revPBE run on FeMoB in P-62m, #189 finished: D(E) averaged from about 0.2 eV below to about 0.2 eV above EF = 0.479 states/eV per atom, spin polarization near EF = 15.86 %, maximum spin magnetic moment on a single atom = 1.159 μ_B
PET-OMat-S (machine-learned potential) run on Al2AgCo in P4/mmm, #123, -2.4% biaxial strain in the (001) plane finished: V/N = 14 Å^3/atom
GFN1-xTB (tight binding) run on ordered Ge0.2Si0.8 in R3m, #160 finished: V/N = 22 Å^3/atom
MACE-MPA-0 (machine-learned potential) run on Hf3ZrO8 in P1, -0.75% biaxial strain in the (001) plane finished: V/N = 11 Å^3/atom
SevenNet-l3i5 (machine-learned potential) run on Al2Co in P-3m1 finished: V/N = 13 Å^3/atom
HSE06@PBE run on YLuSi2O7 in C2, +0.8% biaxial strain in the (001) plane finished: calculated minimum vertical band gap = 6.439 eV
WC run on TiSiO4 in F-43m finished: calculated minimum vertical band gap = 4.376 eV
MACE-MPA-0+D3(BJ) (machine-learned potential) run on ordered Hg0.5Zn0.5S in P63mc, #186, +2.4% uniaxial strain along [11-20], other dimensions held finished: lowest optical-branch frequency at the BZ center (negative for an imaginary mode) = 27.49 cm^-1
SevenNet-l3i5+D3(BJ) (machine-learned potential) run on Al3YO6 in R3, #146 finished: elastic stiffness coefficient c44 = 95.16 GPa, ν (Hill average) = 0.276, speed of sound (longitudinal, polycrystalline) = 8.412 km/s, polycrystalline transverse sound velocity = 4.681 km/s, Debye temperature (elastic) = 727.9 K
PBE+D3(BJ) run on ordered In0.5Ga0.5N in P-4m2, #115 finished: V/N = 14 Å^3/atom
GGA-PBE run on CuPtZr2 in P4/mmm, #123 finished: D(E) averaged from about 0.2 eV below to about 0.2 eV above EF = 0.978 states/eV per atom
r²SCAN run on SnGe4Si in P3m1, #156 (remark: doubtful) finished: polycrystalline shear modulus in the Voigt-Reuss-Hill approximation = 46.79 GPa, Young's modulus (Voigt–Reuss–Hill average) = 113.7 GPa, elastic stiffness coefficient c11 = 132.4 GPa, elastic stiffness coefficient c12 = 35.55 GPa, elastic stiffness coefficient c13 = 28.77 GPa, elastic stiffness coefficient c33 = 148.6 GPa